Within DFT (r2SCAN), I substituting for Te in Pt3Bi4Te2 [P31m] (1 in 6) is found to have a substitution energy of 0.3 eV. Within DFT (LDA), an aluminum dopant on a tin site (Al_Sn) in CuSnBi [No. 216] (site fraction 1/8) (remark: doubtful: it includes the strain energy of another functional's geometry) is found to have a substitution energy of -0.1 eV. Within DFT (PBEsol), a magnesium dopant on a manganese site (Mg_Mn) in CsMnTe2 [No. 2] (site fraction 1/8) is found to have a substitution energy of -0.7 eV. W substituting for Mg (3-fold site) in Mg3BN3 [P63/mmc] (1 in 24) was studied in r2SCAN+rVV10, where its substitution energy equals 4.9 eV. A chromium dopant on a copper site (Cr_Cu) in PtCu3 [No. 221] (site fraction 1/24) was studied in r2SCAN+rVV10 (remark: doubtful: it includes the strain energy of another functional's geometry), where its substitution energy equals 0.1 eV. A cadmium dopant on a zinc site (Cd_Zn) in BaAuZn2Si [No. 107] (site fraction 1/10) was studied in hybrid DFT (HSE06), where its substitution energy equals 0.1 eV. Within WC, a tungsten dopant on a magnesium site (W_Mg) (site 1 of 2) in magnesium orthovanadate [No. 64] (site fraction 1/6) (remark: doubtful: it includes the strain energy of another functional's geometry) is found to have a substitution energy of 4.5 eV. An arsenic dopant on a selenium site (As_Se) in MgAl2Se4 [No. 121] (site fraction 1/20) was studied in DFT (r2SCAN), where its substitution energy equals 2.0 eV. Ba substituting for Ac in Na2AcBiSe4 [P2/m] (1 in 4) was studied in optB86b-vdW (remark: doubtful: it includes the strain energy of another functional's geometry), where its substitution energy equals 2.0 eV. An arsenic dopant on a germanium site (As_Ge) in Ta3GeN [No. 63] (site fraction 1/6) was studied in TM (remark: doubtful: it includes the strain energy of another functional's geometry), where its substitution energy equals 0.2 eV. Within SevenNet-l3i5 (machine-learned potential), As substituting for N in Sc2TiSnN [P4/mmm] (1 in 6) is found to have a substitution energy of 3.5 eV. Within DFT (PBEsol), a bromine dopant on a tellurium site (Br_Te) in Sr2OTe [No. 63] (site fraction 1/8) is found to have a substitution energy of 0.2 eV. Within hybrid DFT (HSE06), a silicon dopant on a carbon site (Si_C) in K2NaAg3C6N6 [No. 162] (site fraction 1/12) is found to have a substitution energy of 1.8 eV. Within hybrid DFT (HSE06), a silicon dopant on a phosphorus site (Si_P) (site 1 of 5) in Ga5AlP5As [No. 156] (site fraction 1/15) (remark: doubtful: it includes the strain energy of another functional's geometry) is found to have a substitution energy of 2.1 eV. A calcium dopant on a molybdenum site (Ca_Mo) in alpha-molybdenum(IV) telluride (site fraction 1/8) was studied in DFT (LDA) (remark: doubtful: it includes the strain energy of another functional's geometry), where its substitution energy equals 1.2 eV. A cadmium dopant on a gallium site (Cd_Ga) (site 1 of 2) in MgScGa6 [No. 123] (site fraction 1/24) was studied in PET-MAD-S 1.6 (machine-learned potential), where its substitution energy equals 0.2 eV. Au substituting for Pd in Zr3PtPd2Al3 [P31m] (1 in 6) was studied in DFT (r2SCAN), where its substitution energy equals 0.1 eV. Within PET-OMat-S (machine-learned potential), a manganese dopant on a cobalt site (Mn_Co) in CoPt7 [No. 225] (site fraction 1/4) is found to have a substitution energy of -1.2 eV. Within DFT (PBEsol), a tantalum dopant on a niobium site (Ta_Nb) in Zr3NbN4 [No. 166] (site fraction 1/4) is found to have a substitution energy of 0.1 eV. Within SevenNet-l3i5 (machine-learned potential), a tin dopant on a gallium site (Sn_Ga) (site 2 of 2) in VGa3 [No. 139] (site fraction 1/27) is found to have a substitution energy of 0.8 eV. Within r2SCAN-L, Zn substituting for Al (site 1 of 5) in In2Al5As6Sb [Cm] (1 in 10) (remark: doubtful: it includes the strain energy of another functional's geometry) is found to have a substitution energy of 1.1 eV. Within DFT (r2SCAN), a cobalt dopant on a palladium site (Co_Pd) (8-fold site) in Ti3Pd4 [No. 148] (site fraction 1/16) is found to have a substitution energy of 0.5 eV. Within DFT (PBEsol), a cadmium dopant on a thallium site (Cd_Tl) (12-fold site) in AgTl3Te2 [No. 14] (site fraction 1/12) is found to have a substitution energy of 0.7 eV. Within vdW-DF2, an aluminum dopant on a gallium site (Al_Ga) (site 1 of 2) in ordered In0.5Ga0.5Se [No. 160] (site fraction 1/8) is found to have a substitution energy of -0.7 eV.